Simulation summary

## hexagonal SiC in P6_3mc, 6H polytype, pure shear stress on the (0001) plane in the [2-1-10] direction
r²SCAN results
shear modulus (at small strain): 176 GPa

## cubic BAs in F-43m, pure shear stress on the (110) plane in the [001] direction
r²SCAN results
shear modulus (at small strain): 157 GPa

## cubic CoSi2 in Fm-3m, fluorite, sheared on the (111) plane in the [11-2] direction, all other stresses relaxed to zero
r²SCAN results
shear modulus (at small strain): 62 GPa